Simulation summary

DFT (r2SCAN) run on RuAl (ruthenium monoaluminide) in Pm-3m, cubic, anti-phase boundary on the (110) plane, with a shift of 1/2[1-11], after sliding sideways from the ideal structure, under 3% compressive strain along the plane's normal, counting the work against that constant stress (remark: this method missed its lab check) finished: fault energy = 821 mJ/m²
DFT-PBEsol run on wurtzite Al0.67Sc0.33N with Hf on 4.17% of the cation sites and C on 4.17% of the anion sites, stress-free, one quasi-random Al30Sc16Hf2C2N46 cell, single domain (remark: not checked against measurements) finished: elastic constant C11 = 290 GPa, elastic constant C12 = 155 GPa, elastic constant C13 = 132 GPa, elastic constant C33 = 168 GPa, elastic constant C44 = 103 GPa
PBEsol on rescaled r²SCAN geometries run on Ru in P63/mmc, Br trapped at a vacancy, vacancies in equilibrium, under 1 bar of Br2, if no compound forms (remark: not checked against measurements) finished: log10 of the solubility in Br atoms per host atom (100 °C) = -52.8, log10 of the solubility in Br atoms per host atom (400 °C) = -30.9, log10 of the solubility in Br atoms per host atom (800 °C) = -20.6
LAK + Landauer transport run on CsCl-type RuAl(110) / 4 atomic planes of hcp Ti(0001) / CsCl-type RuAl(110) junction, listed from the bottom up, matched at 6:10:6 surface cells, strained by up to 1.1%, each crystal's close-packed rows turned from the last one's by 19° then 19° (remark: the same calculation in r2SCAN missed its lab check on sharp joins of pure metals; an idealized interface) finished: specific resistance = 4.25 fΩ m², mean electron reflection probability = 85.3 %, Landauer conductance per area = 0.2009 ×10¹⁵ S/m²
DFT (r2SCAN) run on wurtzite GaN doped with 16.7% In on the cation sites, (0001) film at +2% biaxial strain, one quasi-random Ga40In8N48 cell (remark: not checked against measurements) finished: static permittivity perpendicular to c (at fixed strain) = 10.89, static permittivity along c (at fixed strain) = 11.60
DFT (r2SCAN) run on amorphous In-Zn oxide (In:Zn = 1:2), O atom (bonded to 1 In and 3 Zn; 3.23 Å from the defect) at an O vacancy (charge 0; the missing O was bonded to 1 In and 3 Zn; nearest metals In at 1.3 Å, Zn at 1.7 Å, Zn at 2.4 Å, Zn at 2.6 Å and Zn at 3.5 Å) (remark: such values missed their lab check; a learned potential made the glass) finished: quadrupole coupling C_Q of ¹⁷O = -2.98 MHz, field-gradient asymmetry η = 0.29
ωB97M-V//ωB97X-D3(BJ) run on prereaction complex for the ligand exchange RhCl3(g) + BH3(g) → RhHCl2(g) + BH2Cl(g), singlet (remark: not checked against measurements; a ground state's spin is unsure) finished: enthalpy at 298 K relative to the separated reactants = -71.4 kJ/mol
DFT (r2SCAN) run on non-crystalline In–Ga–Zn oxide with [In]:[Ga]:[Zn] = 1:2:1, O atom (bonded to 1 In and 2 Ga; to 1 In, 2 Ga and 1 Zn without the defect; 2.62 Å from the defect) at an O vacancy (charge +2; the missing O was bonded to 2 In and 1 Ga; nearest metals In at 2.4 Å, Ga at 2.6 Å, Ga at 2.8 Å, In at 3.0 Å and Ga at 3.2 Å) (remark: not checked against measurements; a learned potential made the glass; without the cell's charged background, about 0.2 eV higher per unit of positive charge; with the core hole its sign may differ) finished: initial-state O 1s binding-energy shift (relative to its element's mean in the defect-free film) = -0.07 eV, initial-state O 1s binding-energy shift (relative to the same atom without the defect) = -0.14 eV
r²SCAN+rVV10 run on shorted metal-ferroelectric-metal structure of Pca2_1 Hf0.5Zr0.5O2(001) with Ti-terminated TiN(111) as top and bottom electrodes, 8 cation planes thick, ordered alloy, rock-salt TiN strained to fit the film, abrupt single-domain model, polarization counted from cubic fluorite, with Ti in place of all the outermost cations at its top interface, polarized away from the top interface, planes counted from the interface that the polarization points away from (remark: not checked against measurements; the film became distorted at an interface) finished: density of states at the Fermi level in cation plane 1 = 0.67 per eV per cation, density of states at the Fermi level in cation plane 2 = 0.024 per eV per cation, density of states at the Fermi level in cation plane 3 = 0.0030 per eV per cation, density of states at the Fermi level in cation plane 4 = 0.00039 per eV per cation, density of states at the Fermi level in cation plane 5 = 0.00071 per eV per cation, density of states at the Fermi level in cation plane 6 = 0.010 per eV per cation
r²SCAN-D4//ωB97X-D3(BJ) run on the gas-phase dissociative electron attachment e⁻ + NHCl → NCl⁻ + H (remark: not checked against measurements) finished: thermochemical threshold energy at 0 K = 2.63 eV
DFT (r2SCAN) run on Bi-substituted SiGe (F-43m, Ge-site dopant fraction 6.25%, dopant concentration 1.5×10²¹ cm⁻³), ordered alloy, periodic array of neutral dopants, at the undoped r2SCAN lattice, no spin-orbit coupling (remark: the same calculation in HSE06 missed its lab check) finished: optical effective mass (undoped host with as many electrons in rigid bands) = 0.393 m_e, unscreened plasma energy (undoped host with as many electrons in rigid bands) = 2.27 eV
harmonic transition-state theory on optB88-vdW//rev-vdW-DF2 run on reaction TiHF3* + H* → TiF3* + H2* on Al-terminated Al3Ti(110) (remark: the same calculation in rev-vdW-DF2 missed its lab check on barriers; the saddle is only one stage's, and another may be higher; DFT didn't follow the whole path) finished: log10 of the forward rate constant in s⁻¹ (200 °C, per site at unit coverages) = 4.5, log10 of the forward rate constant in s⁻¹ (300 °C, per site at unit coverages) = 6.1, log10 of the forward rate constant in s⁻¹ (400 °C, per site at unit coverages) = 7.2, log10 of the backward rate constant in s⁻¹ (300 °C, per site at unit coverages) = 8.5
scalar-relativistic r²SCAN run on an isolated pair of neutral Li and Ag atoms, lowest electronic state found, relative to the separate atoms (remark: not checked against measurements) finished: interaction energy (1.4 Å apart) = 3.842 eV, interaction energy (1.5 Å apart) = 2.024 eV, interaction energy (1.6 Å apart) = 0.765 eV, interaction energy (1.8 Å apart) = -0.737 eV, interaction energy (2 Å apart) = -1.456 eV
B2GP-PLYP-D3(BJ)//ωB97X-D3(BJ) run on BF2(OH2) → BF(OH2) + F (gas phase) (remark: not checked against measurements; a ligand is only loosely held, with no true bond) finished: bond dissociation energy at 0 K = 5.06 eV
ωB97M-V//ωB97X-D3(BJ) run on homogeneous gas reaction in which MoF6 and SiH2Cl2 swap ligands to yield MoClF5 and SiH2ClF (remark: not checked against measurements) finished: activation enthalpy at 298 K (from separated reactants, singlet path) = 101.2 kJ/mol
hybrid DFT (HSE06) run on isolated potassium adatom on an unsupported 2H-MoS2 monolayer (remark: a shallow level, mostly set by the cell's size; depends on the cell's size; such values missed their lab check) finished: transition level above valence band (+1/0) = 1.78 eV, transition level below conduction band (+1/0) = 0.44 eV, transition level relative to the vacuum level (+1/0) = -4.60 eV
DFT (r2SCAN) run on amorphous InGaZnO4 generated with a cooling rate of 270 K/ps, O atom (bonded to 2 In, 1 Ga and 1 Zn; to 1 In, 1 Ga and 1 Zn without the defect; 3.67 Å from the defect) at an O vacancy holding one H (charge -1; as H on metal; the missing O was bonded to 1 In and 3 Zn; nearest metals In at 1.6 Å, In at 1.8 Å, Zn at 2.0 Å, Zn at 3.6 Å and In at 3.9 Å) (remark: not checked against measurements; a learned potential made the glass; metals trap two of the electrons, and in HSE06 such forms are almost never as stable as charge +1; includes a lasting rearrangement of the glass; without the cell's charged background, about 0.2 eV higher per unit of positive charge; with the core hole its sign may differ) finished: initial-state O 1s binding-energy shift (relative to its element's mean in the defect-free film) = 0.55 eV, initial-state O 1s binding-energy shift (relative to the same atom without the defect) = 0.52 eV
r²SCAN+rVV10 run on Si(110) covered with adsorbed hydrogen, neutral Sn atom on Si's site, 1.25 nm² cell (remark: its k-points omit Γ, so the gap may be too wide) finished: highest occupied level of the slab (with Sn in the sixth atomic layer, relative to vacuum) = -4.99 eV, lowest unoccupied level of the slab (with Sn in the sixth atomic layer, relative to vacuum) = -3.51 eV
dielectric-dependent range-separated hybrid r²SCAN run on Mn on Mo's site in free-standing monolayer 2H-MoTe2 (remark: such values missed their lab check) finished: transition level above valence band (+1/0) = 0.64 eV, transition level below conduction band (+1/0) = 1.26 eV, transition level relative to the vacuum level (+1/0) = -4.76 eV, transition level above valence band (0/-1) = 1.19 eV, transition level below conduction band (0/-1) = 0.71 eV, transition level relative to the vacuum level (0/-1) = -4.21 eV
DFT-PBEsol run on rutile cell of 8 TiO2 formula units in which 4 In and 4 Sb occupy Ti sites, lowest arrangement found, stress-free, space group P-421m, the ideal rutile cell's axes a ≤ b, single domain at 0 K and fixed strain (remark: the same calculation in r2SCAN+rVV10 missed its lab check; the gap is narrow, which makes responses unsure; undoped rutile TiO2 comes out much too soft) finished: mean static permittivity = 13.5, static permittivity along a = 15.0, static permittivity along b = 15.0, static permittivity along c = 10.4
r²SCAN+rVV10 run on hydrogenated a-SiCN containing 21 atom % H (Si46N32C26H28 supercell), reaction Si-N + NH3 → Si-NH2 + H-N of one molecule with one Si-N bond, at one 1.73 Å bond picked as typical, with the attacked Si bonded to 1 H, 2 N and 1 C, and the leaving N to 3 Si at angles of 123° and 126° to the bond (remark: not checked against measurements; the glass is a bond-switching model; other bonds change too; this glass's gap and easiest reactions may be those of defects) finished: energy of the molecule beside the bond before it reacts (relative to the free gas and the empty glass) = 1.75 eV
TASK on r²SCAN+rVV10 geometries run on short-circuited Pt(001)/BaTiO3(001)/Pt(001) capacitor with a tetragonal P4mm film, 17 cation planes thick, ending in BaO, at -3% biaxial strain, fcc Pt strained to fit the film, single domain (remark: the same calculation in r2SCAN+rVV10 missed its lab check; an interface reacted; includes any change in the interface's bonding) finished: change in the electron barrier on polarization switching (pointing away from the electrode minus toward it) = -0.29 eV
HSE06 on r²SCAN+rVV10 geometries run on 2H-WS2 (P63/mmc) substitutionally doped with phosphorus to 7.7×10²⁰ cm⁻³ (2.08% of the sulfur sites), bulk layered crystal, periodic array of neutral dopants, at the undoped r2SCAN+rVV10 lattice, no spin-orbit coupling (remark: this method missed its lab check) finished: optical effective mass of the holes = 0.744 m_e, unscreened plasma energy = 1.19 eV
RPBE run on C54 TiSi2 in Fddd, Rh on Ti's site (remark: not checked against measurements) finished: lowest principal value of the elastic dipole (positive if it expands the crystal) = -5.0 eV, middle principal value of the elastic dipole (positive if it expands the crystal) = -3.5 eV, highest principal value of the elastic dipole (positive if it expands the crystal) = -1.6 eV